{"formula": "monoclinic C6H9N3O5S", "sg": "Cc", "xc": "r2SCAN+rVV10", "E above hull [meV atom⁻¹]": 354, "cohesive energy (E_coh) [eV atom⁻¹]": 4.46, "calculated density [g/cc]": 1.69}
{"formula": "hexagonal SnCaSr", "sg": "P6_3/mmc", "xc": "HSE", "theoretical band gap in the presence of spin-orbit coupling [eV]": 0.00}
{"formula": "Yb3Co4Ge13", "sg": "Pm-3n", "xc": "r²SCAN", "Fermi-level DOS including spin-orbit effects [per eV per atom]": 0.89}
{"formula": "orthorhombic InY3Te2", "sg": "Immm", "xc": "r2SCAN+rVV10", "absorptive part of the interband relative permittivity at 3 eV": 7.8, "absorptive part of the interband relative permittivity at 5 eV": 6.7}
{"formula": "tetragonal Ga2Hf", "sg": "I4_1/amd", "xc": "r²SCAN", "Hf 5d orbital occupancy per atom": 3.3, "Hf 5d-band center vs. EF (occupied states) [eV]": -2.70, "Ga 4s orbital occupancy per atom": 1.0, "Ga 4s-band center vs. EF (occupied states) [eV]": -6.88, "Ga 4p orbital occupancy per atom": 2.1, "Ga 4p-band center vs. EF (occupied states) [eV]": -3.83}
{"formula": "monoclinic PdRh6Ni2", "sg": "C2/m", "xc": "r²SCAN", "Pd quadrupolar coupling magnitude [MHz]": 11.1, "highest zero-field quadrupole resonance frequency of the Pd nuclei [MHz]": 3.06}
{"formula": "monoclinic NbGa5La3O14", "sg": "C2", "xc": "r²SCAN", "electron effective mass in a direction tilted 2 degrees from the c axis [m0]": 0.55, "electron effective mass along [010] [m0]": 1.1, "electron effective mass m* along a direction tilted 2° from the reciprocal axis a* [m0]": 1.2}
{"formula": "HfPd5Sn", "sg": "P4/mmm", "xc": "r²SCAN", "worst-axis ρ0λ [×10⁻¹⁶ Ω m²]": 39.2}